{"formula": "MnFe₅Sn₂Ge₂", "sg": "Cm", "xc": "DFT (r2SCAN)", "density of states within about 0.2 eV of the Fermi level [states/eV per atom]": 0.532, "spin polarisation near the Fermi level [%]": -24.46, "largest spin moment on one atom [μB]": 3.010}
{"formula": "Zn₃Sn", "sg": "I4/mmm", "xc": "DFT (r2SCAN)", "density of states within about 0.2 eV of the Fermi level [states/eV per atom]": 0.320, "mean Fermi velocity [10⁵ m/s]": 14.69}
{"formula": "RhPt₂Te₆", "sg": "C2/m", "xc": "DFT (r2SCAN)", "density of states within about 0.2 eV of the Fermi level [states/eV per atom]": 0.215}
{"formula": "Hg₂SeTe", "sg": "R3̄m", "xc": "DFT-LDA", "density of states within about 0.2 eV of the Fermi level [states/eV per atom]": 0.506, "mean Fermi velocity [10⁵ m/s]": 6.649}
{"formula": "Zn₃Cd₃Sb₄", "sg": "P4̄2m", "case": "under 6 GPa", "xc": "DFT (PBE)", "density of states within about 0.2 eV of the Fermi level [states/eV per atom]": 0.226}
{"formula": "rutile TaO₂", "xc": "DFT (PBE)", "density of states within about 0.2 eV of the Fermi level [states/eV per atom]": 0.386}
{"formula": "Cd3PBi", "sg": "Pmm2", "xc": "MS2", "density of states within about 0.2 eV of the Fermi level [states/eV per atom]": 0.221}
{"formula": "NbW₂TaSi₅", "sg": "Cm", "xc": "DFT (PBE)", "density of states within about 0.2 eV of the Fermi level [states/eV per atom]": 0.389}